When AlP (F-43m) with a substitutional carbon concentration of 1.5×10²¹ cm⁻³ (6.25% of the aluminum sublattice) (periodic charge-neutral doping, pristine r2SCAN lattice constants, SOC not included) is calculated with HSE06 on r2SCAN geometries (remark: not checked against measurements), the C-projected weight of the conduction-band edge is 3.9 % and the conduction band edge spin splitting (minority minus majority) is 0.075 eV.